## body-centered cubic P
HSE06+D3(BJ) results
remark: doubtful: it includes the strain energy of another functional's geometry
relative energy vs. the R-3m polymorph: 692.1 meV/atom